compound; case; theory; remark; log10 k (s⁻¹) for barrier crossing from the adsorbed state, 800 °C
otherwise H-covered Si(001)-2×1 with rebonded SB steps; reaction SiH2Cl2(g) → SiH2Cl* + Cl* (dissociative adsorption) at the two atoms of the upper terrace's last dimer (bare Si and bare Si), 4.73 nm² cell; transition-state theory on rev-vdW-DF2//r²SCAN+rVV10; r2SCAN+rVV10 missed its lab check on barriers; 11.2